Calculated properties

[DFT (r2SCAN)] InGa3Al4N8 (P3m1), Ge substituting for Al (site 4 of 4), 1 in 12: calculated largest gap near E_F = 1.543 eV, calculated electronic gap between occupied and empty levels = 0.000 eV
[mBEEF] orthorhombic Sc₆Ir₅Pt (#65), (010)-oriented surface, 19.9 Å thick film (remark: doubtful: it includes the strain energy of another functional's geometry): surface energy γ = 2.1 J m-2
[DFT-PBEsol] trigonal Sc₃ZrSn₂N₂ (#156), Mo on the Zr site, sublattice concentration 1/4: ΔE_sub = 2.3 eV
[DFT-PBEsol] Mn5Co2 (C2/c): minimum distance between any two atoms = 2.349 Å
[mBEEF] triclinic PdAg₂F₅ (#2), neutral Pd vacancy defect, 32-atom supercell (remark: doubtful: the moment doesn't fit the electron count, so bands are partly filled on this k-mesh): net spin magnetization integrated over the cell = 1.234 μ_B, highest spin moment of any atom = 0.241 μ_B
[DFT (r2SCAN)] TiGaF6 (R-3), Co substituting for Ti, 1 in 4 (remark: doubtful): average DOS within approximately ±0.4 eV of the Fermi level = 0.161 states/eV per atom, electron spin polarization in an energy window around E_F = 68.53 %
[DFT (r2SCAN)] TiTa3O6 (R-3), P substituting for O (4-fold site), 1 in 24: ΔE_sub = 5.5 eV
[vdW-DF-C09] cubic cadmium telluride, Mo on the Cd site, sublattice concentration 1/16 (remark: doubtful: a missing or small moment may come from starting with too little spin, or none): net spin magnetization integrated over the cell = 0.250 μ_B, highest spin moment of any atom = 0.214 μ_B
[DFT-PBEsol] rhombohedral SrAuAg₂ (#160), Pd on the Ag site (10-fold site), sublattice concentration 1/16: average DOS within approximately ±0.4 eV of the Fermi level = 0.348 states/eV per atom
[DFT (LDA)] monoclinic ScHf₂ZrN₄ (#10): average DOS within approximately ±0.4 eV of the Fermi level = 0.291 states/eV per atom
[DFT (r2SCAN)] trigonal strontium metatantalate (SrTa₂O₆) (#162), (112̄0)-oriented surface, 7.9 Å thick film: electron affinity = 3.1 eV
[SevenNet-0 (machine-learned potential)] monoclinic Ga₂AlP₃ (#9), neutral Al vacancy defect, 48-atom supercell, referenced to the pure elements: energy of formation = 3.3 eV
[r2SCANh] orthorhombic CsYZnTe₃ (#63), Ni on the Zn site, sublattice concentration 1/6: calculated electronic gap between occupied and empty levels = 1.237 eV, net spin magnetization integrated over the cell = 2 μ_B, highest spin moment of any atom = 1.393 μ_B
[DFT (r2SCAN)] monoclinic Pt₇Ag₅ (#8), Fe on the Pt site (site 5 of 7), sublattice concentration 1/21: average DOS within approximately ±0.4 eV of the Fermi level = 0.730 states/eV per atom, electron spin polarization in an energy window around E_F = -6.33 %, highest spin moment of any atom = 3.551 μ_B
[DFT-PBEsol] tetragonal Ni₈Zr₅Ti₃ (#139): average DOS within approximately ±0.4 eV of the Fermi level = 1.131 states/eV per atom, enthalpy of mixing ΔH_mix from the I4/mmm end members NiTi and NiZr = 21.45 meV/atom
[PET-MAD-S 1.6 (machine-learned potential)] La6SbAs2Br6 (P-31m) (remark: doubtful: it includes the strain energy of another functional's geometry): enthalpy of formation = -2.1 eV/atom